Computed values

K<sub>2</sub>PdSe<sub>2</sub> in Cmc2<sub>1</sub> by revTPSS -> mean electron mass 0.64 m_e